We ran r²SCAN on KIn5S8 (space group C2/m) and found that its computed energy gap is 1.9 eV.
We ran HSE06 on Ba2YO6As (space group Amm2) and found that its computed energy gap is 5.0 eV.